First-principles data

Compound & System & Theory & Remark & ΔCEBE(In 3d5/2) relative to In bonded to 3 C in gas-phase InMe3 [eV] \\
\hline
hydroxylated bixbyite In2O3(111), with 3.4 bridging OH per nm² & In atom (in C2H6In; bonded to 2 C, and to 2 O of the surface) of the adsorbed product of the step O-H* + InMe3 → O-InMe2* + CH4, coverage 0.56 per nm² & PBEsol ΔSCF on r2SCAN+rVV10 geometries & not checked against measurements; the product may have lower forms & -1.77 \\